With HSE06 hybrid DFT, we obtain for a (110)-oriented film of Nb5Pd4As4 (~7 Å thick) a calculated band gap of 0.00 eV.
Calculations on Sc5Ag4Zn in P4/mmm with HISS yield a calculated band gap of 0.00 eV.
With HSE06 hybrid DFT, we obtain for SrCa2Zn9 in R-3m a calculated band gap of 0.00 eV.
Calculations on the (1 1 0) surface of ordered PdGe0.5Si0.5 in P4mm (19.3 Å thick) with HISS yield a calculated band gap of 0.00 eV.
Calculations on NbV5W4 in P4/mmm with N12 yield a calculated band gap of 0.00 eV.
With PBEsol+DMFT, we obtain for Fe3Co6Ni2Pd4 in Cm a calculated band gap of 0.00 eV.
Calculations on Sc4TiSb5 in I4/mmm with PBEsol+DMFT yield a calculated band gap of 0.00 eV.
Calculations on LuSn2 in Cmcm with HSE12 yield a calculated band gap of 0.00 eV.